First-principles data

Compound	Space group	System	Functional	Remark	Isotropic ¹H HFCC a_iso [MHz]	¹H dipolar hyperfine coupling T (A∥ = a_iso + 2T) [MHz]	Spin density integrated over the atom's Voronoi cell [electrons]
alpha-quartz SiO2	P3221	vacancy of Si next to interstitial H, charge -2, spin 1/2, about C1 symmetry, nucleus: H with 1 O at 1.07 Å, part of the defect, 2.52 Å from the atom with the most spin	PBEsol on HSE06 geometries	-	0.04	3.91	0.002
4H-SiC	-	N incorporated on the C sublattice complexed with H at an interstitial site (N_C–H_i), 4H polytype, charge +1, spin 1/2, on the quasi-cubic site of C, about Cs symmetry, nucleus: H with 3 Si at 1.92 to 2.00 Å and 3 C at 2.06 to 2.12 Å, part of the defect and with the most spin	DD-PBE0 on HSE06 geometries	this charge is never the stable one	959	2.46	0.442